DFT results

According to r2SCAN, substitutional germanium on the zirconium site complexed with substitutional gallium on the zirconium site in monoclinic zirconium dioxide (P2$_{1}$/c) (charge state -3) has a Bader charge on a single Zr atom at 3.1 Å from the defect centre of 2.66 e, an average partial charge from Bader analysis of 2 oxygen atoms 3.1 Å away from the defect center of -1.31 e, a Bader charge on a single O atom at 3.3 Å from the defect centre of -1.33 e, a Bader charge on a single O atom at 3.4 Å from the defect centre of -1.31 e, a Bader charge on a single O atom at 3.8 Å from the defect centre of -1.30 e and an average partial charge from Bader analysis of 2 oxygen atoms 3.9 Å away from the defect center of -1.33 e.